Simulation summary

Ca2CdSe2Te4Zn3 in C2, no. 5 by SCAN -> theoretical E_g^dir 1.342 eV